We ran optB88-vdW//rev-vdW-DF2 on the reaction Mo((CH3)3CN)2(N(CH3)2)2(g) + 4 SiH2I2(g) → MoSi2(s) + 2 CH3C(CH2)CH3(g) + 2 SiI4(g) + 2 CH3NCH2(g) + 6 H2(g) + N2(g) (remark: this method missed its lab check, putting depositions too far uphill) and found that its electronic energy change of the reaction, ΔE is 2.67 eV, its reaction free energy ΔG(T = 200 °C, pi = 1 bar for each gas) is -2.99 eV, its reaction free energy ΔG(T = 300 °C, pi = 1 bar for each gas) is -3.99 eV and its reaction free energy ΔG(T = 400 °C, pi = 1 bar for each gas) is -5.00 eV. We ran rev-vdW-DF2 on the reaction Mo(CH2CHCH2)Cp(CO)2(g) + 8 NH3(g) → Mo(s) + 8 HCN(g) + 2 CO(g) + 13 H2(g) (remark: this method missed its lab check, putting depositions too far uphill) and found that its electronic energy change of the reaction, ΔE is 18.69 eV, its reaction free energy ΔG(T = 200 °C, pi = 1 bar for each gas) is 6.53 eV, its reaction free energy ΔG(T = 300 °C, pi = 1 bar for each gas) is 4.64 eV and its reaction free energy ΔG(T = 400 °C, pi = 1 bar for each gas) is 2.73 eV. We ran optB88-vdW//rev-vdW-DF2 on the reaction RhH(CO)4(g) + 4 O3(g) → Rh(s) + 4 CO2(g) + 1/2 H2(g) + 4 O2(g) (remark: this method missed its lab check, putting depositions too far uphill) and found that its electronic energy change of the reaction, ΔE is -15.87 eV, its reaction free energy ΔG(T = 200 °C, pi = 1 bar for each gas) is -17.62 eV, its reaction free energy ΔG(T = 300 °C, pi = 1 bar for each gas) is -18.01 eV and its reaction free energy ΔG(T = 400 °C, pi = 1 bar for each gas) is -18.39 eV. When the reaction Ru(acac)3(g) + 9 NH3(g) → Ru(s) + 9 HCN(g) + 6 CO(g) + 39/2 H2(g) (acac: acetylacetonate) is calculated with RPBE//rev-vdW-DF2 (remark: this method missed its lab check, putting depositions too far uphill), the electronic energy change of the reaction, ΔE is 25.15 eV, the reaction free energy ΔG(T = 200 °C, pi = 1 bar for each gas) is 4.17 eV, the reaction free energy ΔG(T = 300 °C, pi = 1 bar for each gas) is 0.81 eV and the reaction free energy ΔG(T = 400 °C, pi = 1 bar for each gas) is -2.59 eV. We ran rev-vdW-DF2 on the reaction Ir(CH2CHCHCH2)Cp(g) + 25/2 H2(g) → Ir(s) + 9 CH4(g) (remark: this method missed its lab check, putting depositions too far uphill) and found that its electronic energy change of the reaction, ΔE is -11.40 eV, its reaction free energy ΔG(T = 200 °C, pi = 1 bar for each gas) is -7.41 eV, its reaction free energy ΔG(T = 300 °C, pi = 1 bar for each gas) is -6.97 eV and its reaction free energy ΔG(T = 400 °C, pi = 1 bar for each gas) is -6.49 eV. We ran optB88-vdW//rev-vdW-DF2 on the reaction TaBr5(g) + 9/2 SiH3CH3(g) → TaSi2(s) + 5/2 SiBr2(g) + 27/4 H2(g) + 9/2 CH3(g) (remark: this method missed its lab check, putting depositions too far uphill) and found that its electronic energy change of the reaction, ΔE is 11.99 eV, its reaction free energy ΔG(T = 200 °C, pi = 1 bar for each gas) is 6.01 eV, its reaction free energy ΔG(T = 300 °C, pi = 1 bar for each gas) is 4.93 eV and its reaction free energy ΔG(T = 400 °C, pi = 1 bar for each gas) is 3.85 eV. When the reaction Ni(acac)2(g) + 5 AlH3(N(CH3)3)(g) → NiAl3(s) + 2 AlH2(acac)(g) + 5 N(CH3)3(g) + 11/2 H2(g) (acac: acetylacetonate) is calculated with RPBE//rev-vdW-DF2 (remark: this method missed its lab check, putting depositions too far uphill), the electronic energy change of the reaction, ΔE is -5.11 eV, the reaction free energy ΔG(T = 200 °C, pi = 1 bar for each gas) is -9.32 eV, the reaction free energy ΔG(T = 300 °C, pi = 1 bar for each gas) is -10.12 eV and the reaction free energy ΔG(T = 400 °C, pi = 1 bar for each gas) is -10.94 eV. We ran RPBE//rev-vdW-DF2 on the reaction 7/6 Al(CH3)3(g) + TiI4(g) → TiAl(s) + 1/6 AlI3(g) + 7/2 CH3I(g) (remark: this method missed its lab check, putting depositions too far uphill) and found that its electronic energy change of the reaction, ΔE is 3.24 eV, its reaction free energy ΔG(T = 200 °C, pi = 1 bar for each gas) is 2.64 eV, its reaction free energy ΔG(T = 300 °C, pi = 1 bar for each gas) is 2.51 eV and its reaction free energy ΔG(T = 400 °C, pi = 1 bar for each gas) is 2.39 eV. We ran optB88-vdW//rev-vdW-DF2 on the reaction 4 CoSi(s) + [CoCl2]2(g) → 3 Co2Si(s) + SiCl4(g) (remark: this method missed its lab check, putting depositions too far uphill) and found that its electronic energy change of the reaction, ΔE is -3.65 eV, its reaction free energy ΔG(T = 200 °C, pi = 1 bar for each gas) is -3.27 eV, its reaction free energy ΔG(T = 300 °C, pi = 1 bar for each gas) is -3.19 eV and its reaction free energy ΔG(T = 400 °C, pi = 1 bar for each gas) is -3.12 eV. We ran RPBE//rev-vdW-DF2 on the reaction 2 Co(acac)2(g) + 9 Al(N(CH3)2)3(g) → Co2Al9(s) + 4 CH3CHCH2(g) + 19 CH3NCH2(g) + 4 C2H4(g) + 8 HCN(g) + 8 CO(g) + 47/2 H2(g) (acac: acetylacetonate) (remark: this method missed its lab check, putting depositions too far uphill) and found that its electronic energy change of the reaction, ΔE is 44.64 eV, its reaction free energy ΔG(T = 200 °C, pi = 1 bar for each gas) is -2.74 eV, its reaction free energy ΔG(T = 300 °C, pi = 1 bar for each gas) is -10.95 eV and its reaction free energy ΔG(T = 400 °C, pi = 1 bar for each gas) is -19.20 eV. We ran rev-vdW-DF2 on the reaction Ni(acac)2(g) + Si2H6(g) → NiSi2(s) + 3 C2H2(g) + 4 CO(g) + 7 H2(g) (acac: acetylacetonate) (remark: this method missed its lab check, putting depositions too far uphill) and found that its electronic energy change of the reaction, ΔE is 11.82 eV, its reaction free energy ΔG(T = 200 °C, pi = 1 bar for each gas) is 2.36 eV, its reaction free energy ΔG(T = 300 °C, pi = 1 bar for each gas) is 0.70 eV and its reaction free energy ΔG(T = 400 °C, pi = 1 bar for each gas) is -0.97 eV. When the reaction Ti(N(CH3)2)3Cp(g) + 2 [AlCl3]2(g) + 13/2 H2(g) → Al3Ti(s) + AlHCl2(g) + 3 CH3NCH2(g) + 5/2 C2H4(g) + 10 HCl(g) is calculated with rev-vdW-DF2 (remark: this method missed its lab check, putting depositions too far uphill), the electronic energy change of the reaction, ΔE is 17.10 eV, the reaction free energy ΔG(T = 200 °C, pi = 1 bar for each gas) is 11.30 eV, the reaction free energy ΔG(T = 300 °C, pi = 1 bar for each gas) is 10.15 eV and the reaction free energy ΔG(T = 400 °C, pi = 1 bar for each gas) is 9.02 eV. When the reaction CoH(PF3)4(g) + 3/2 SiH3Cl(g) → CoSi(s) + 1/2 SiHCl3(g) + 4 PF3(g) + 5/2 H2(g) is calculated with r²SCAN+rVV10//rev-vdW-DF2 (remark: this method missed its lab check, putting depositions too far uphill), the electronic energy change of the reaction, ΔE is 1.56 eV, the reaction free energy ΔG(T = 200 °C, pi = 1 bar for each gas) is -1.80 eV, the reaction free energy ΔG(T = 300 °C, pi = 1 bar for each gas) is -2.42 eV and the reaction free energy ΔG(T = 400 °C, pi = 1 bar for each gas) is -3.04 eV. We ran optB88-vdW//rev-vdW-DF2 on the reaction Ti(CH3)Cl3(g) + 7/2 SiH4(g) → TiSi2(s) + 3/2 SiCl2(g) + 13/2 H2(g) + CH4(g) (remark: this method missed its lab check, putting depositions too far uphill) and found that its electronic energy change of the reaction, ΔE is 1.10 eV, its reaction free energy ΔG(T = 200 °C, pi = 1 bar for each gas) is -1.39 eV, its reaction free energy ΔG(T = 300 °C, pi = 1 bar for each gas) is -1.87 eV and its reaction free energy ΔG(T = 400 °C, pi = 1 bar for each gas) is -2.37 eV. When the reaction 2 NiCp2(g) + 3/2 SiH3Cl(g) → Ni2Si(s) + 4 CpH(g) + 1/2 SiHCl3(g) is calculated with r²SCAN+rVV10//rev-vdW-DF2 (remark: this method missed its lab check, putting depositions too far uphill), the electronic energy change of the reaction, ΔE is -2.95 eV, the reaction free energy ΔG(T = 200 °C, pi = 1 bar for each gas) is -3.39 eV, the reaction free energy ΔG(T = 300 °C, pi = 1 bar for each gas) is -3.53 eV and the reaction free energy ΔG(T = 400 °C, pi = 1 bar for each gas) is -3.65 eV. We ran optB88-vdW//rev-vdW-DF2 on the reaction Co(EtCp)2(g) + 2/3 Si3H8(g) → CoSi2(s) + 2 cyclo[C(CHCH3)CHCHCHCH](g) + 11/3 H2(g) (remark: this method missed its lab check, putting depositions too far uphill) and found that its electronic energy change of the reaction, ΔE is 0.34 eV, its reaction free energy ΔG(T = 200 °C, pi = 1 bar for each gas) is -2.37 eV, its reaction free energy ΔG(T = 300 °C, pi = 1 bar for each gas) is -2.86 eV and its reaction free energy ΔG(T = 400 °C, pi = 1 bar for each gas) is -3.34 eV.